Compound & System & Theory & Remark & Result \\
\hline
Hf$_{0.5}$Zr$_{0.5}$O$_2$ (Pca2₁) doped with Ti at 6.25% of the cation sublattice & stress-free, Hf$_{15}$Zr$_{15}$Ti$_2$O$_{64}$ SQS supercell, one configuration & r2SCAN+rVV10 & not checked against measurements & bulk modulus K (VRH) 200 GPa; shear modulus G (VRH) 111 GPa \\
O-covered Ir(111) (0.25 ML, fcc sites, 2×2) & C atom (bonded to 2 F, and to Ir of the surface) of intact adsorbed CF2, θ = 0.98 nm⁻² & PBEsol ΔSCF on r2SCAN+rVV10 geometries & not checked against measurements; at best metastable, as a reacted form is lower & C 1s binding energy shift relative to C bonded to 2 F in gas-phase CF$_2$, with the work function of the adsorbate-free surface added -4.67 eV \\